{"compound": "(001)-oriented polar orthorhombic ZrO₂ film (space group Pca2_1) between two short-circuited IrAl(110) electrodes", "system": "8 cation planes thick, CsCl-type IrAl strained to fit the film, abrupt single-domain model, polarization counted from cubic fluorite, polarized from bottom to top, with one O moved from the film's outermost layer into the electrode at the top interface, one per 80 Å², neutral cell, planes counted from the interface that the polarization points away from", "method": "r2SCAN+rVV10", "remark": "not checked against measurements", "density of states at the Fermi level in cation plane 1 [per eV per cation]": 0.056, "density of states at the Fermi level in cation plane 2 [per eV per cation]": 0.0025, "density of states at the Fermi level in cation plane 3 [per eV per cation]": 0.00019, "density of states at the Fermi level in cation plane 4 [per eV per cation]": 1.5e-05, "density of states at the Fermi level in cation plane 5 [per eV per cation]": 3.4e-05, "density of states at the Fermi level in cation plane 6 [per eV per cation]": 0.00038}
{"compound": "a shorted capacitor of wurtzite Al0.67Sc0.33N (0001) between Pt(111) electrodes", "system": "8 cation planes thick, ordered alloy with zigzag chains of the rarer cation, fcc Pt strained to fit the film, abrupt single-domain model, with Ru in place of the metal of the electrode's first plane at its top interface, polarized toward the top interface, planes counted from the interface that the polarization points away from", "method": "r2SCAN+rVV10", "remark": "not checked against measurements", "density of states at the Fermi level in cation plane 1 [per eV per cation]": 0.020, "density of states at the Fermi level in cation plane 2 [per eV per cation]": 0.0033, "density of states at the Fermi level in cation plane 3 [per eV per cation]": 0.00038, "density of states at the Fermi level in cation plane 4 [per eV per cation]": 0.00012, "density of states at the Fermi level in cation plane 5 [per eV per cation]": 0.00016, "density of states at the Fermi level in cation plane 6 [per eV per cation]": 0.0015}
{"compound": "short-circuited Mo(110)/ZrO₂(001)/Mo(110) capacitor with a polar Pca2_1 film", "system": "8 cation planes thick, bcc Mo strained to fit the film, abrupt single-domain model, polarization counted from cubic fluorite, with 1 O removed for each outermost cation at its top interface, polarized away from the top interface, planes counted from the interface that the polarization points away from", "method": "r2SCAN+rVV10", "remark": "not checked against measurements", "density of states at the Fermi level in cation plane 1 [per eV per cation]": 0.26, "density of states at the Fermi level in cation plane 2 [per eV per cation]": 0.017, "density of states at the Fermi level in cation plane 3 [per eV per cation]": 0.0015, "density of states at the Fermi level in cation plane 4 [per eV per cation]": 0.00011, "density of states at the Fermi level in cation plane 5 [per eV per cation]": 5.6e-05, "density of states at the Fermi level in cation plane 6 [per eV per cation]": 0.00060}
{"compound": "shorted parallel-plate capacitor made of (0001)-oriented WZ Zn₀.₆₇Mg₀.₃₃O and (111)-oriented, nitrogen-terminated VN electrodes", "system": "8-cation-layer monodomain film, minority cations ordered in zigzag chains, sharp interfaces, NaCl-type VN electrodes strained to the film lattice, layer index increasing in the direction of the polarization", "method": "r2SCAN+rVV10", "remark": "not checked against measurements; an electrode reconstructed", "density of states at the Fermi level in cation plane 1 [per eV per cation]": 0.0033, "density of states at the Fermi level in cation plane 2 [per eV per cation]": 0.00011, "density of states at the Fermi level in cation plane 3 [per eV per cation]": 1.4e-05, "density of states at the Fermi level in cation plane 4 [per eV per cation]": 2e-06, "density of states at the Fermi level in cation plane 5 [per eV per cation]": 8.2e-06, "density of states at the Fermi level in cation plane 6 [per eV per cation]": 9.2e-05}
{"compound": "wurtzite AlN(0001) film sandwiched between two Pt(111) electrodes under short-circuit boundary conditions", "system": "8 cation planes thick, fcc Pt strained to fit the film, abrupt single-domain model, with 1 N removed and 1 O added for each outermost cation at its top interface, polarized toward the top interface, planes counted from the interface that the polarization points away from", "method": "r2SCAN+rVV10", "remark": "not checked against measurements; an electrode reconstructed", "density of states at the Fermi level in cation plane 1 [per eV per cation]": 0.0070, "density of states at the Fermi level in cation plane 2 [per eV per cation]": 0.0010, "density of states at the Fermi level in cation plane 3 [per eV per cation]": 0.00011, "density of states at the Fermi level in cation plane 4 [per eV per cation]": 1.3e-05, "density of states at the Fermi level in cation plane 5 [per eV per cation]": 2e-05, "density of states at the Fermi level in cation plane 6 [per eV per cation]": 0.00015}
{"compound": "SrMoO₃(001)/PbTiO₃(001)/SrRuO₃(001) stack, listed top to bottom, with both electrodes SrO-terminated and tetragonal P4mm PbTiO₃, short-circuited", "system": "17 cation planes thick, ending in TiO2, cubic perovskite SrRuO3 and cubic perovskite SrMoO3 strained to fit the film, abrupt single-domain model, polarized away from the top interface, reached by spontaneous reversal from the opposite polarity, planes counted from the interface that the polarization points away from", "method": "r2SCAN+rVV10", "remark": "not checked against measurements", "density of states at the Fermi level in cation plane 1 [per eV per cation]": 0.010, "density of states at the Fermi level in cation plane 2 [per eV per cation]": 0.00057, "density of states at the Fermi level in cation plane 3 [per eV per cation]": 0.00022, "density of states at the Fermi level in cation plane 4 [per eV per cation]": 2e-05, "density of states at the Fermi level in cation plane 5 [per eV per cation]": 9.2e-06, "density of states at the Fermi level in cation plane 6 [per eV per cation]": 2.2e-06}
{"compound": "shorted metal-ferroelectric-metal structure of Pca2_1 Hf₀.₅Zr₀.₅O₂(001) with O-terminated RuO₂(100) as top and bottom electrodes", "system": "8 cation planes thick, ordered alloy, rutile RuO2 strained to fit the film, abrupt single-domain model, polarization counted from cubic fluorite, with 1/2 O removed for each outermost cation at its top interface, polarized away from the top interface, planes counted from the interface that the polarization points away from", "method": "r2SCAN+rVV10", "remark": "not checked against measurements", "density of states at the Fermi level in cation plane 1 [per eV per cation]": 0.035, "density of states at the Fermi level in cation plane 2 [per eV per cation]": 0.0019, "density of states at the Fermi level in cation plane 3 [per eV per cation]": 0.00014, "density of states at the Fermi level in cation plane 4 [per eV per cation]": 9.5e-06, "density of states at the Fermi level in cation plane 5 [per eV per cation]": 1.1e-05, "density of states at the Fermi level in cation plane 6 [per eV per cation]": 0.00015}
{"compound": "wurtzite Al₀.₆₇Sc₀.₃₃N(0001) film sandwiched between two Ir(111) electrodes under short-circuit boundary conditions", "system": "8 cation planes thick, ordered alloy with zigzag chains of the rarer cation, fcc Ir strained to fit the film, abrupt single-domain model, polarized from bottom to top, with one N moved from the film's outermost layer into the electrode at the bottom interface, one per 55 Å², neutral cell, planes counted from the interface that the polarization points away from", "method": "r2SCAN+rVV10", "remark": "not checked against measurements", "density of states at the Fermi level in cation plane 1 [per eV per cation]": 0.035, "density of states at the Fermi level in cation plane 2 [per eV per cation]": 0.0034, "density of states at the Fermi level in cation plane 3 [per eV per cation]": 0.00054, "density of states at the Fermi level in cation plane 4 [per eV per cation]": 9.4e-05, "density of states at the Fermi level in cation plane 5 [per eV per cation]": 0.00023, "density of states at the Fermi level in cation plane 6 [per eV per cation]": 0.00090}
{"compound": "Pt(111)/Pca2_1-Hf₀.₅Zr₀.₅O₂(111)/Pt(111) junction in short circuit", "system": "6 cation planes thick, ordered alloy, fcc Pt strained to fit the film, abrupt single-domain model, polarization counted from cubic fluorite, with 1 O added for each outermost cation at its top interface, polarized toward the top interface, planes counted from the interface that the polarization points away from", "method": "r2SCAN+rVV10", "remark": "not checked against measurements; an electrode reconstructed", "density of states at the Fermi level in cation plane 1 [per eV per cation]": 0.026, "density of states at the Fermi level in cation plane 2 [per eV per cation]": 0.0017, "density of states at the Fermi level in cation plane 3 [per eV per cation]": 9.4e-05, "density of states at the Fermi level in cation plane 4 [per eV per cation]": 5.9e-05, "density of states at the Fermi level in cation plane 5 [per eV per cation]": 0.00093, "density of states at the Fermi level in cation plane 6 [per eV per cation]": 0.016}
{"compound": "a shorted capacitor of polar (Pca21) HfO2 (111) between Ru(0001) electrodes", "system": "6 cation planes thick, hcp Ru strained to fit the film, abrupt single-domain model, polarization counted from cubic fluorite, with 1/2 O removed for each outermost cation at its top interface, polarized toward the top interface, planes counted from the interface that the polarization points away from", "method": "r2SCAN+rVV10", "remark": "not checked against measurements", "density of states at the Fermi level in cation plane 1 [per eV per cation]": 0.12, "density of states at the Fermi level in cation plane 2 [per eV per cation]": 0.0058, "density of states at the Fermi level in cation plane 3 [per eV per cation]": 0.00031, "density of states at the Fermi level in cation plane 4 [per eV per cation]": 0.00036, "density of states at the Fermi level in cation plane 5 [per eV per cation]": 0.0089, "density of states at the Fermi level in cation plane 6 [per eV per cation]": 0.18}
{"compound": "short-circuited asymmetric capacitor of tetragonal PbTiO₃ (001) (P4mm) on SrRuO₃(001) with SrO termination, topped by Pd(001)", "system": "17 cation planes, TiO₂-terminated, cubic perovskite SrRuO₃ and fcc Pd electrodes strained to the film, abrupt single-domain model, P down, planes numbered from the top interface", "method": "r2SCAN+rVV10", "remark": "not checked against measurements", "density of states at the Fermi level in cation plane 1 [per eV per cation]": 0.072, "density of states at the Fermi level in cation plane 2 [per eV per cation]": 0.0062, "density of states at the Fermi level in cation plane 3 [per eV per cation]": 0.0031, "density of states at the Fermi level in cation plane 4 [per eV per cation]": 0.00026, "density of states at the Fermi level in cation plane 5 [per eV per cation]": 0.00011, "density of states at the Fermi level in cation plane 6 [per eV per cation]": 1.6e-05}
{"compound": "WZ AlN(0001) between (0001)-oriented ruthenium plates with no voltage across them", "system": "8 cation planes thick, hcp Ru strained to fit the film, abrupt single-domain model, with 1/3 N removed for each outermost cation at its top interface, polarized away from the top interface, planes counted from the interface that the polarization points away from", "method": "r2SCAN+rVV10", "remark": "not checked against measurements", "density of states at the Fermi level in cation plane 1 [per eV per cation]": 0.016, "density of states at the Fermi level in cation plane 2 [per eV per cation]": 0.00085, "density of states at the Fermi level in cation plane 3 [per eV per cation]": 9.5e-05, "density of states at the Fermi level in cation plane 4 [per eV per cation]": 1.5e-05, "density of states at the Fermi level in cation plane 5 [per eV per cation]": 4e-05, "density of states at the Fermi level in cation plane 6 [per eV per cation]": 0.00042}
{"compound": "shorted parallel-plate capacitor made of (0001)-oriented WZ Zn₀.₆₇Mg₀.₃₃O and (001)-oriented, rhodium-terminated RhAl electrodes", "system": "N = 8 cation planes, zigzag-chain ordering of the minority cation, RhAl (CsCl type) strained to the film, sharp interfaces, monodomain, planes counted along P", "method": "r2SCAN+rVV10", "remark": "not checked against measurements; the electrode is strained by up to 5.8%", "density of states at the Fermi level in cation plane 1 [per eV per cation]": 0.019, "density of states at the Fermi level in cation plane 2 [per eV per cation]": 0.0011, "density of states at the Fermi level in cation plane 3 [per eV per cation]": 0.00012, "density of states at the Fermi level in cation plane 4 [per eV per cation]": 2.5e-05, "density of states at the Fermi level in cation plane 5 [per eV per cation]": 7.6e-05, "density of states at the Fermi level in cation plane 6 [per eV per cation]": 0.00096}
{"compound": "Ir(111)/Pca2_1-Hf₀.₅Zr₀.₅O₂(111)/Ir(111) junction in short circuit", "system": "6 cation planes thick, ordered alloy, fcc Ir strained to fit the film, abrupt single-domain model, polarization counted from cubic fluorite, with 1 O added for each outermost cation at its top interface, polarized away from the top interface, planes counted from the interface that the polarization points away from", "method": "r2SCAN+rVV10", "remark": "not checked against measurements", "density of states at the Fermi level in cation plane 1 [per eV per cation]": 0.0094, "density of states at the Fermi level in cation plane 2 [per eV per cation]": 0.00076, "density of states at the Fermi level in cation plane 3 [per eV per cation]": 5e-05, "density of states at the Fermi level in cation plane 4 [per eV per cation]": 0.00015, "density of states at the Fermi level in cation plane 5 [per eV per cation]": 0.0032, "density of states at the Fermi level in cation plane 6 [per eV per cation]": 0.054}
{"compound": "Rh(111)/Pca2_1-Hf₀.₅Zr₀.₅O₂(111)/Rh(111) junction in short circuit", "system": "6 cation planes thick, ordered alloy, fcc Rh strained to fit the film, abrupt single-domain model, polarization counted from cubic fluorite, with 1/2 F added for each outermost cation at its top interface, polarized away from the top interface, planes counted from the interface that the polarization points away from", "method": "r2SCAN+rVV10", "remark": "not checked against measurements", "density of states at the Fermi level in cation plane 1 [per eV per cation]": 0.026, "density of states at the Fermi level in cation plane 2 [per eV per cation]": 0.0011, "density of states at the Fermi level in cation plane 3 [per eV per cation]": 8e-05, "density of states at the Fermi level in cation plane 4 [per eV per cation]": 0.00023, "density of states at the Fermi level in cation plane 5 [per eV per cation]": 0.0041, "density of states at the Fermi level in cation plane 6 [per eV per cation]": 0.075}
{"compound": "shorted capacitor of tetragonal (P42/nmc) ZrO2 (100) between O-ended RuO2(100) electrodes", "system": "8 cation planes thick, clamped to the polar phase's lattice, pseudocubic indices, fourfold axis in the plane along the polar phase's long axis, rutile RuO2 strained to fit the film, single domain, planes counted from an interface, mean of both sides", "method": "r2SCAN+rVV10", "remark": "not checked against measurements; an electrode reconstructed; an interface reacted", "density of states at the Fermi level in cation plane 1 [per eV per cation]": 0.0385, "density of states at the Fermi level in cation plane 2 [per eV per cation]": 0.0022, "density of states at the Fermi level in cation plane 3 [per eV per cation]": 0.000195, "density of states at the Fermi level in cation plane 4 [per eV per cation]": 1.9e-05}
{"compound": "a shorted capacitor of tetragonal (P4mm) PbZr0.5Ti0.5O3 (001) between TiN(001) electrodes", "system": "16 cation planes thick, ending in (Zr,Ti)O2 below and PbO above, ordered alloy, rock-salt TiN strained to fit the film, abrupt single-domain model, polarized away from the top interface, planes counted from the interface that the polarization points away from", "method": "r2SCAN+rVV10", "remark": "not checked against measurements; the electrode is strained by up to 5.5%", "density of states at the Fermi level in cation plane 1 [per eV per cation]": 0.14, "density of states at the Fermi level in cation plane 2 [per eV per cation]": 0.16, "density of states at the Fermi level in cation plane 3 [per eV per cation]": 0.012, "density of states at the Fermi level in cation plane 4 [per eV per cation]": 0.076, "density of states at the Fermi level in cation plane 5 [per eV per cation]": 0.0048, "density of states at the Fermi level in cation plane 6 [per eV per cation]": 0.11}